{"formula": "ordered Al2CS0.5Se0.5", "sg": "I-4", "xc": "SOGGA", "me* [m0]": 0.30}
{"formula": "SPF3", "sg": "Pnma", "xc": "rev-vdW-DF2", "me* [m0]": 1.10}
{"formula": "Cd5Hg2S6Se", "sg": "R3m", "xc": "AK13", "me* [m0]": 0.24}
{"formula": "CH8N4O4S", "sg": "P-1", "xc": "vdW-DF2", "remark": "doubtful", "me* [m0]": 7.03}
{"formula": "C7H6ClN3O4S2", "sg": "P1", "case": "+0.5% biaxial strain in the (001) plane", "xc": "LDA", "remark": "doubtful", "me* [m0]": 4.94}
{"formula": "pyrite-type SiN2", "xc": "LDA", "remark": "doubtful", "me* [m0]": 0.52}
{"formula": "C10H8N2", "sg": "P21/c", "case": "at 1.5 GPa", "xc": "LDA", "me* [m0]": 4.78}
{"formula": "YbOCl", "sg": "R-3m", "xc": "r2SCAN+D3(BJ)", "me* [m0]": 1.27}
{"formula": "GaB3N4", "sg": "Imm2", "xc": "LDA", "me* [m0]": 0.56}
{"formula": "orthorhombic CaF2", "xc": "r²SCAN", "me* [m0]": 0.58}
{"formula": "scheelite SrWO4", "case": "+3% uniaxial strain along [110], other dimensions held", "xc": "AK13", "me* [m0]": 4.16}
{"formula": "Tl2VSCl5", "sg": "I4mm", "xc": "BLYP", "me* [m0]": 2.11}
{"formula": "Sr2Ca2Sb2Se", "sg": "I4/mmm", "xc": "HSE", "me* [m0]": 0.29}
{"formula": "indium aluminum arsenide (In2AlAs3)", "sg": "Imm2", "xc": "AM05", "me* [m0]": 0.03}
{"formula": "barium bismuth hafnium oxide (BaBi2HfO6)", "sg": "R3", "xc": "r²SCAN", "me* [m0]": 0.88}
{"formula": "rubidium magnesium lithium telluride (RbMgLiTe2)", "sg": "I-4m2", "xc": "GGA-PBEsol", "me* [m0]": 0.20}
{"formula": "C4H10N2O4", "sg": "Pccn", "case": "+2% biaxial strain in the (010) plane", "xc": "HSE06+D3(BJ)", "me* [m0]": 2.74}
{"formula": "C6Br6", "sg": "P2_1/c", "xc": "rev-vdW-DF2", "me* [m0]": 0.84}
{"formula": "In3PAs2", "sg": "I-4m2", "xc": "LMBJ", "me* [m0]": 0.06}
{"formula": "Zr3Br2Cl4", "sg": "P3m1", "xc": "r2SCAN+D3(BJ)", "me* [m0]": 0.70}
{"formula": "NaPuCO5", "sg": "P6_3/mmc", "case": "+2.4% biaxial strain in the (11-20) plane", "xc": "r²SCAN", "remark": "doubtful", "me* [m0]": 5.15}
{"formula": "Cs2MgSi", "sg": "Cmcm", "xc": "SOGGA", "me* [m0]": 0.39}
{"formula": "C8H6I4", "sg": "P-1", "case": "at 6 GPa", "xc": "SCAN", "me* [m0]": 1.51}
{"formula": "lithium gallium selenide (LiGaSe2)", "sg": "I-42d", "case": "on the lattice of LiAlSe2", "xc": "GGA-PBEsol", "me* [m0]": 0.23}
{"formula": "PbTaNO2", "sg": "P4/mmm", "case": "on the lattice of BaTaNO2", "xc": "GGA-PBEsol", "remark": "doubtful", "me* [m0]": 0.47}
{"formula": "C6H10S2", "sg": "P2_1/c", "case": "-1.5% biaxial strain in the (001) plane", "xc": "r2SCAN+D3(BJ)", "remark": "doubtful", "me* [m0]": 0.78}
{"formula": "cadmium zinc lead selenide (CdZnPbSe4)", "sg": "I-4", "case": "on the lattice of CdZnSnSe4", "xc": "HSE", "me* [m0]": 0.13}
{"formula": "KLaSiSe2S2", "sg": "P2_1", "xc": "HSE", "me* [m0]": 1.37}
{"formula": "ordered In0.25Ga0.75S", "sg": "R3m", "xc": "MS0", "me* [m0]": 0.22}
{"formula": "cadmium tin oxide (CdSnO2)", "sg": "Pmm2", "xc": "SCAN+rVV10", "me* [m0]": 0.25}
{"formula": "Sn4GeS4Se6", "sg": "P3m1", "xc": "r2SCAN+D3(BJ)", "me* [m0]": 0.54}
{"formula": "Ag3AsSe3", "sg": "R3c", "case": "+1.5% biaxial strain in the (0001) plane, other dimensions held", "xc": "mBJ", "me* [m0]": 0.50}